Calculated properties

A (100) slab of ordered PtGe$_{0.5}$Si$_{0.5}$ (No. 31) (9.1 Å film) was studied in rSCAN, where its work function Φ equals 4.96 eV.
The (100) surface of beta-tin-type InSb (I-4m2) (11.6 Å film) was studied in PBEsol+D3(BJ), where its work function Φ equals 4.40 eV. When InSb (zincblende, F-43m) is measured, the work function is 4.8 eV (300 K).
Within DFT (PBEsol), the (001) surface of TaNb2C3 (Immm) (19.0 Å film) is found to have a work function Φ of 3.77 eV.
A (100) slab of ordered Sc$_{0.6}$In$_{0.4}$N (No. 12) (4.7 Å film) was studied in DFT (PBEsol), where its work function Φ equals 3.95 eV.
Within DFT (PBEsol), a (11$\bar{2}$0) slab of NiCoVSi$_{3}$ (No. 160) (5.7 Å film) is found to have a work function Φ of 4.64 eV.
A (001) slab of pyrite-type gold diantimonide (10.0 Å film) was studied in DFT (PBE), where its work function Φ equals 4.15 eV.
A (11$\bar{2}$0) slab of copper chromium disulfide (No. 160) (5.2 Å film) was studied in SCAN, where its work function Φ equals 5.27 eV.
A (111) slab of AuCu3-type lanthanum tristannide (10.9 Å film) was studied in PW91, where its work function Φ equals 3.65 eV.
Within DFT (PBE), a (11$\bar{2}$0) slab of NbZrN$_{2}$ (No. 187) (7.7 Å film) is found to have a work function Φ of 3.81 eV.
Within DFT (PBEsol), a (11-20) film of TiN (about 7 Å thick, with Cr for the outermost Ti) is found to have a work function Φ of 4.36 eV.
A (10$\bar{1}$0)-oriented film of GaZnAu (about 12 Å thick (on the ordered crystal's own axes)) was studied in vdW-DF2, where its work function Φ equals 4.51 eV.
A (0001) slab of hexagonal close-packed lead (8.7 Å film) was studied in DFT (PBE), where its work function Φ equals 4.06 eV. In experiments on Pb (Fm-3m), the work function is 4.04 eV.